First-principles data

1. non-crystalline SiO2 with F, in reconstructed form, one impact of a neutral 50 eV Ar atom, polar angle 0°, impact parameter 0.81 Å relative to the outermost F and 1.47 Å relative to Si 1.3 Å below the top, 0 K, depth referenced to the highest host atom (negative above): r2SCAN molecular dynamics (remark: one trajectory, not a mean; a learned potential made the glass) projectile depth at 0.8 fs -3.11 Å, projectile depth at 5 fs -2.46 Å, projectile depth at 9.2 fs -1.82 Å, projectile depth at 13.6 fs -1.17 Å, projectile depth at 16.6 fs -0.80 Å, projectile depth at 18.9 fs -0.56 Å